Simulation summary

| formula | case | functional | remark | energy cost of dividing into two surface-bound clusters with 3 and 2 atoms [eV] |
|---|---|---|---|---|
| Cu_5 on clean InP(110) | lowest-energy structure found, unreacted with the surface | r2SCAN+rVV10 | this method missed its lab check; may include a change of the surface itself; an atom lies within the surface; includes a change of depth between the clusters; rests on an intact structure that is metastable against reacting with the surface | 0.37 |
| a 5-atom Ta cluster on monolayer MoTe2 | lowest form found, unreacted with the surface | r2SCAN+rVV10 | this method missed its lab check; rests on an intact structure that is metastable against reacting with the surface | 5.71 |